Calculated properties

Compound	Space group	Case	Method	Remark	Result
YAl3O6	R3	neutral Al vacancy (site 1 of 3), 40-atom cell	DFT (LDA)	doubtful	net magnetic moment of the simulation cell (spin only) 3 μB; maximum local spin moment 0.333 μB
sulphur	P3$_{2}$21, #154	Sb at a substitutional site (SbS), 1 out of 27	DFT-PBE	-	net magnetic moment of the simulation cell (spin only) 0.999 μB; maximum local spin moment 0.311 μB
SSe$_{3}$W$_{2}$	P3m1, #156	neutral missing W atom (VW) (next to 3 S and 3 Se), 24-atom simulation cell	PBE+D3(BJ)	doubtful	net magnetic moment of the simulation cell (spin only) 0.375 μB; maximum local spin moment 0.059 μB
tungsten molybdenum sulfide W$_{3}$MoS$_{8}$	P$\bar{6}$m2, #187	Ta atom occupying a W lattice site (TaW) (site 1 of 2), doped with 16.7% tantalum	DFT-PBE	doubtful	net magnetic moment of the simulation cell (spin only) 0.066 μB; maximum local spin moment 0.062 μB
zinc-blende GeSi	F$\bar{4}$3m, #216	As atom occupying a Ge lattice site (AsGe), doped with 12.5% arsenic	DFT-PBEsol	doubtful	net magnetic moment of the simulation cell (spin only) 0.130 μB; maximum local spin moment 0.003 μB
indium aluminum gallium nitride In$_{4}$AlGaN$_{6}$	Cm, #8	neutral missing In atom (VIn) (site 1 of 4), 36-atom simulation cell	DFT-PBE	-	net magnetic moment of the simulation cell (spin only) 3 μB; maximum local spin moment 0.487 μB
BTO	C222$_{1}$, #20	neutral missing O atom (VO) (site 5 of 5), 30-atom simulation cell	DFT (r2SCAN)	-	net magnetic moment of the simulation cell (spin only) 1.979 μB; maximum local spin moment 0.327 μB
Ba$_{2}$ISb	P3m1, #156	neutral missing I atom (VI), 36-atom simulation cell	DFT-PBEsol	-	net magnetic moment of the simulation cell (spin only) 1.002 μB; maximum local spin moment 0.024 μB
gallium aluminum nitride GaAl$_{5}$N$_{6}$	Cm, #8	Sn atom occupying an Al lattice site (SnAl) (site 5 of 5), doped with 6.67% tin	vdW-DF-C09	-	net magnetic moment of the simulation cell (spin only) 0.926 μB; maximum local spin moment 0.210 μB
indium gallium arsenide InGaAs$_{2}$	P3m1, #156	neutral As-on-Ga antisite defect (AsGa), 36-atom simulation cell	hybrid DFT (HSE06)	doubtful	net magnetic moment of the simulation cell (spin only) 0.021 μB
As$_{5}$GaIn$_{5}$P	P3m1, #156	neutral As-on-In antisite defect (AsIn) (site 5 of 5), 36-atom simulation cell	DFT-PBEsol	doubtful	net magnetic moment of the simulation cell (spin only) 0.101 μB; maximum local spin moment 0.011 μB
strontium nickel molybdate	I4/m, #87	neutral missing Sr atom (VSr), 40-atom simulation cell	DFT-PBE	-	net magnetic moment of the simulation cell (spin only) 6 μB; maximum local spin moment 1.253 μB
strontium calcium fluoride SrCaF$_{4}$	P4/mmm, #123	neutral missing Sr atom (VSr), 48-atom simulation cell	PW91	-	net magnetic moment of the simulation cell (spin only) 2 μB; maximum local spin moment 0.174 μB
potassium sodium lithium selenide KNaLi$_{2}$Se$_{2}$	P4mm, #99	P atom occupying a Se lattice site (PSe) (site 1 of 2), 12.5% P doping, +1% biaxial strain in the (001) plane	DFT-PBE	-	net magnetic moment of the simulation cell (spin only) 1 μB; maximum local spin moment 0.402 μB
CaSeO4	P6222	neutral Ca vacancy, 36-atom cell	DFT-PBEsol	doubtful: the moment doesn't fit the electron count, so bands are partly filled on this k-mesh	net magnetic moment of the simulation cell (spin only) 0.557 μB; maximum local spin moment 0.074 μB
zinc-blende aluminium phosphide	-	neutral native Al interstitial ($\mathrm{Al_{i}}$), 54-atom simulation cell	DFT (r2SCAN)	doubtful: the moment doesn't fit the electron count, so bands are partly filled on this k-mesh	net magnetic moment of the simulation cell (spin only) 0.555 μB; maximum local spin moment 0.012 μB
4H-zinc sulphide	-	neutral missing Zn atom (VZn) (site 2 of 2), 32-atom supercell at +1.6% (0001) epitaxial strain	DFT-PBEsol	doubtful: the moment doesn't fit the electron count, so bands are partly filled on this k-mesh	net magnetic moment of the simulation cell (spin only) 0.557 μB; maximum local spin moment 0.089 μB
double perovskite strontium magnesium tungstate	I4/m, #87	neutral missing Mg atom (VMg), 40-atom simulation cell	DFT (r2SCAN)	-	net magnetic moment of the simulation cell (spin only) 2 μB; maximum local spin moment 0.182 μB
C$_{2}$SiTi	P3m1, #156	neutral native Ti interstitial ($\mathrm{Ti_{i}}$), 36-atom simulation cell	mBJ	doubtful	net magnetic moment of the simulation cell (spin only) 0.287 μB; maximum local spin moment 0.318 μB
sodium lithium manganese oxide NaLiMn$_{2}$O$_{4}$	Pmm2, #25	Ni atom occupying a Mn lattice site (NiMn) (site 2 of 2), doped with 25% nickel	DFT-PBEsol	-	net magnetic moment of the simulation cell (spin only) 11 μB; maximum local spin moment 3.575 μB
rock-salt SrO	Fm-3m	P substituting for O, 1 in 16	AM05	-	net magnetic moment of the simulation cell (spin only) 0.999 μB; maximum local spin moment 0.297 μB
Suzuki-type Cl$_{8}$Li$_{6}$Mg	-	neutral missing Cl atom (VCl) (6-fold site), 30-atom simulation cell	PBE+D3	-	net magnetic moment of the simulation cell (spin only) 1.001 μB; maximum local spin moment 0.018 μB
ClHf$_{4}$S$_{5}$Se$_{2}$	Cm, #8	close dopant pair	r2SCAN+D3(BJ)	doubtful: the moment doesn't fit the electron count, so bands are partly filled on this k-mesh	net magnetic moment of the simulation cell (spin only) 0.667 μB; maximum local spin moment 0.044 μB
indium gallium telluride InGa$_{3}$Te$_{4}$	P3m1, #156	neutral missing Ga atom (VGa) (site 2 of 3), 32-atom simulation cell	DFT (LDA)	doubtful	net magnetic moment of the simulation cell (spin only) 0.011 μB; maximum local spin moment 0.001 μB
Br$_{3}$Cl$_{3}$Cs$_{2}$Ge$_{2}$	Cm, #8	neutral missing Cl atom (VCl) (1-fold site), 30-atom simulation cell	DFT-PBEsol	-	net magnetic moment of the simulation cell (spin only) 1 μB; maximum local spin moment 0.284 μB
W3MoSe6Te2	Pmm2	P substituting for Se (site 3 of 3), 1 in 12	DFT (LDA)	doubtful	net magnetic moment of the simulation cell (spin only) 0.250 μB; maximum local spin moment 0.052 μB
PS$_{3}$Zn	C2/m, #12	Bi atom occupying a S lattice site (BiS) (site 1 of 2), 1 out of 18	DFT (LDA)	doubtful	net magnetic moment of the simulation cell (spin only) 0.000 μB; maximum local spin moment 0.000 μB
Ga2AlN3	P3m1	neutral Ga vacancy (site 1 of 4), 48-atom cell	WC	doubtful	net magnetic moment of the simulation cell (spin only) 2.992 μB
rubidium lithium selenide RbLiSe	P4/nmm, #129	Pt atom occupying a Li lattice site (PtLi), 1 out of 8	DFT (r2SCAN)	-	net magnetic moment of the simulation cell (spin only) 0.999 μB; maximum local spin moment 0.560 μB
BMgO$_{3}$Rb	P6$_{3}$/mmc, #194	neutral missing Mg atom (VMg), 36-atom simulation cell	DFT (r2SCAN)	-	net magnetic moment of the simulation cell (spin only) 2 μB; maximum local spin moment 0.127 μB
wurtzite AlN	P63mc	Sn substituting for Al, 1 in 18	DFT (LDA)	-	net magnetic moment of the simulation cell (spin only) 0.926 μB; maximum local spin moment 0.144 μB
SnGe3Si2N8	Pm	Ga substituting for Si (site 1 of 2), 1 in 4	DFT-PBEsol	doubtful: the moment doesn't fit the electron count, so bands are partly filled on this k-mesh	net magnetic moment of the simulation cell (spin only) 0.632 μB; maximum local spin moment 0.164 μB